Computed values

Calculations on Ba2CdAs2 [Cmc21, no. 36] with HSE06 with spin-orbit coupling yield a Rashba parameter at the conduction band minimum (HSE06) of 0.08 eV Å, a Rashba parameter at the valence band maximum (HSE06) of 0.10 eV Å, a HSE06 overall share of conduction-band-edge spins along a single axis of 51 %, a HSE06+SOC band gap indirectness (E_dir − E_g) of 0.00 eV, an overall weight of one spin axis in the VB-edge spin texture with the HSE06 hybrid functional of 50 % and a valley splitting Δ_v of the valence band edge at the HSE06 level of 0.000 meV.
Calculations on Cd2IBr3 [Pmn21, no. 31] with HSE06 with spin-orbit coupling yield a Rashba parameter at the conduction band minimum (HSE06) of 0.17 eV Å, a fraction of the CBM spin texture along a single axis (HSE06) of 70 %, a HSE06 overall share of conduction-band-edge spins along a single axis of 70 %, a valley splitting Δ_v of the valence band edge at the HSE06 level of 0.000 meV and a HSE06+SOC band gap indirectness (E_dir − E_g) of 0.02 eV.